Computed values

We ran r²SCAN on HSE06 geometries on a pair made of interstitial hydrogen and interstitial hydrogen in wurtzite AlN (P6$_{3}$mc, No. 186) (charge -1, spin 1/2, about C3v symmetry, nucleus: Al with 4 N at 1.87 to 1.90 Å, 3.67 Å from the atom with the most spin, mean of 3 alike) (remark: this charge is never the stable one) and found that its quadrupole coupling eQVzz/h of ²⁷Al is -1.29 MHz and its net spin on the atom (in its Voronoi cell) is 0.003 electrons. We ran PBEsol on HSE06 geometries on interstitial aluminum in α-Al$_{2}$O$_{3}$ (charge -2, spin 1/2, about C3 symmetry, nucleus: Al with 3 O at 1.80 Å and 1 Al at 2.25 Å, part of the defect, 2.42 Å from the atom with the most spin) (remark: the state is in doubt) and found that its quadrupole coupling eQVzz/h of ²⁷Al is -22.1 MHz and its net spin on the atom (in its Voronoi cell) is 0.297 electrons.